GaAl2As3 (C2221) was studied in DFT-r2SCAN, where its hole conductivity effective mass (directional harmonic mean) equals 0.222 m₀.
MoZn7 (No. 225) was studied in DFT (LDA), where its density of states within about 0.2 eV of the Fermi energy equals 0.304 states/eV per atom.